Simulation summary

r2SCAN+rVV10 run on (2×1) oxygen-covered W(110) surface (½ ML in threefold sites), inhibitor layer of butanethiol (bound by BuSH → C4H9S* + ½ H2), 1.70 nm² supercell, coverage of 0.6 molecules/nm² finished: mean length of the S-W bonds to the surface = 2.48 Å, mean Bader charge of a molecule's largest adsorbed fragment = -0.38 e, change in the cell's dipole moment from the uninhibited surface (positive if its positive end points outward) = 0.52 e Å